BiO5Ru2 [Pnma] was studied in r²SCAN+rVV10, where its formation energy per atom equals -1.19 eV atom⁻¹.
Within DFT (r2SCAN), Al3Co8Fe4P [P4/mmm] is found to have a largest site-resolved magnetic moment of 3.07 Bohr magnetons, a saturation magnetisation μ_0M_s of 1.42 T, a magnitude of the spin polarization at the Fermi level of 100 % and an energetic preference for ferromagnetism over the lowest-lying alternative ordering of 81 meV per magnetic atom.
Within r²SCAN+rVV10, CoNiTe3 [I41/amd] is found to have a mean atomic volume of 21.9 Å³/atom.
Within r²SCAN fit to orders, F6Mg2Pd [P-31m] (transition: Néel) is found to have a mean-field Néel temperature T_N from energy mapping of 25 K, a Weiss constant from a fit to ordered spin states of -23 K, a magnon bandwidth W from a fit to the energies of magnetic configurations of 7 meV and a magnon velocity v_m by energy-mapping analysis of 4.3 km/s.
Fe2LiRh4Sn3Ti2 [I4/mmm] (double counting: fixed, bands: pbesol, kelvin: 600) was studied in PBEsol+DMFT at 600 K with a fixed double counting, where its minimum of the magnetic-ion character at the VBM and at the CBM (DMFT, 0 if gapless or if the gap is set by a wide band) equals 0.00 %.
Within r²SCAN+rVV10, Au2O5PtZr [Pmn21] is found to have a mean atomic volume of 13.7 Å³/atom.
Cs2S3Ti [Cmcm] was studied in rev-vdW-DF2, where its mean atomic volume equals 30.6 Å³/atom.
FeN6P3 [P63mc] was studied in r²SCAN+rVV10, where its largest site-resolved magnetic moment equals 3.72 Bohr magnetons, its saturation magnetisation μ_0M_s equals 0.00 T and its energetic preference for ferromagnetism over the lowest-lying alternative ordering equals -48 meV per magnetic atom.
As8Mn7Ni8Ta [R3m] was studied in DFT (r2SCAN), where its largest site-resolved magnetic moment equals 3.98 Bohr magnetons, its saturation magnetisation μ_0M_s equals 0.97 T, its magnitude of the spin polarization at the Fermi level equals 98 % and its energetic preference for ferromagnetism over the lowest-lying alternative ordering equals 30 meV per magnetic atom.
Within r²SCAN+U+rVV10, O2PbTi [P2/m] is found to have a largest site-resolved magnetic moment of 0.09 Bohr magnetons, a saturation magnetisation μ_0M_s of 0.00 T, a magnitude of the spin polarization at the Fermi level of 19 % and an energetic preference for ferromagnetism over the lowest-lying alternative ordering of 6 meV per magnetic atom.
Within DFT (r2SCAN), cubic dicalcium stannide [Fm-3m] is found to have a theoretical E_g of 0.89 eV. In the lab, Ca2Sn (PbCl2 type, Pnma) shows a band gap of 0.9 eV.
SrRh2Se4 [P-6] was studied in DFT (r2SCAN), where its theoretical E_g equals 0.36 eV.
Co3Ag3Sb4 [P4/mmm] was studied in r²SCAN+rVV10, where its ρ equals 8.70 g/cm^3, its energy above the convex hull of competing phases equals 346 meV/atom, its cohesive energy E_c equals 3.30 eV atom⁻¹ and its DOS at the Fermi level equals 0.53 per eV per atom.
Within DFT (r2SCAN), Pb3SiZr5 [P63/mcm] is found to have a ρ of 9.26 g/cm^3, an energy above the convex hull of competing phases of -43 meV/atom, a cohesive energy E_c of 5.18 eV atom⁻¹ and a DOS at the Fermi level of 0.59 per eV per atom.
rock-salt lithium fluoride was studied in r²SCAN0, where its magnetization M equals 0.00 μB per atom.
Within DFT (r2SCAN), silver metaniobate [C2/m] is found to have a ρ of 5.80 g/cm^3 and a cohesive energy E_c of 5.66 eV atom⁻¹. In the lab, AgNbO3 (phase not stated) shows a density of 6.8 g/cm³ (theoretical (X-ray) density).
Ge2Se5 [I41cd] was studied in r²SCAN+rVV10, where its magnetization M equals 0.00 μB per atom.
Fe6GaMnO18Sc4 [P21/c] was studied in r²SCAN+U+rVV10, where its shear elastic modulus equals 75 GPa and its E-modulus equals 199 GPa.
Within PET-MAD, harmonic, on a structure that the potential relaxed and DFT didn't, Ca2O3Zr [Pm] is found to have a lowest zone-center optical phonon frequency (MLIP, imaginary shown as negative) of 23 cm-1, a highest zone-centre mode wavenumber from an ML force field neglecting LO/TO splitting of 682 cm-1, a phonon ω_min over cell-doubling q (ML potential, < 0 if imaginary) of 11 cm-1, an imaginary soft-mode frequency from an ML potential (most negative value, 0 if none) of 0 cm-1, an upper limit of the phonon spectrum predicted by an ML potential of 688 cm-1 and an average vibrational frequency calculated with a machine-learned force field of 291 cm-1.
Within SCAN, La3AlO [Pm-3m] is found to have a formation energy per atom of -1.46 eV atom⁻¹.
Pb2Cu9O8 [P-1] was studied in r²SCAN+U+rVV10 (remark: the magnetic order is undecided), where its magnetization M equals 0.05 μB per atom.
Within r²SCAN+rVV10, Ge2Sb4Se3 [R-3m] is found to have a mean atomic volume of 27.6 Å³/atom.
Ca2Ge2O8 [P-1] was studied in DFT (r2SCAN), where its formation energy per atom equals -2.03 eV atom⁻¹.
AlO6Rh3 [R3] was studied in DFT (r2SCAN), where its ρ equals 7.11 g/cm^3, its energy above the convex hull of competing phases equals 50 meV/atom and its cohesive energy E_c equals 5.14 eV atom⁻¹.
Within DFT (r2SCAN), the (321) surface of willemite-II Si3N4 [I-43d] (remark: may be polar) is found to have a surface energy σ of 3.08 J/m^2. When Si3N4 (phase not stated) is measured, the mean surface energy is 1.8 J/m² (clean powder surface).
Within MS2, HfNbS [P4/nmm] is found to have a magnetization M of 0.00 μB per atom.
Al3MoO6 [Pna21] was studied in r²SCAN+U, where its magnetization M equals 0.00 μB per atom.
tricopper phosphide [P63cm] (treated as non-magnetic) was studied in r²SCAN+rVV10, where its ρ equals 7.58 g/cm^3, its cohesive energy E_c equals 4.03 eV atom⁻¹ and its DOS at the Fermi level equals 0.077 per eV per atom. When Cu3P (P63cm) is measured, the density is 7.147 g/cm³.
Within DFT (r2SCAN), the (001) surface of Ta5Te [P4/mmm] is found to have an electron work function of 3.98 eV.
Within DFT (r2SCAN), Br3GeRb5Zn [Cmcm] is found to have a mean atomic volume of 40.0 Å³/atom.
Within rev-vdW-DF2, AgBr4F24NaNb4 [P-1] is found to have a magnetization M of 0.00 μB per atom.
The (112) surface of Ti3Ir8Ga [P4/mmm] was studied in DFT (r2SCAN), where its surface energy σ equals 2.65 J/m^2.